Within DD-PBE0 on HSE06 geometries, Mg on Hf's site next to a vacancy of O in HfZrO4 (Pc) (polar orthorhombic phase, Hf and Zr in alternate (001) planes, charge -1, spin 1/2, on the O site with 2 Hf and 1 Zr at a mean 2.11 Å, about C1 symmetry, nucleus: Zr with 6 O at 2.02 to 2.23 Å, with the most spin) (remark: the isotropic part is numerically unsure by about 3 MHz; the isotropic part lacks core polarization) is found to have an isotropic component of the ⁹¹Zr hyperfine tensor of -88.3 MHz.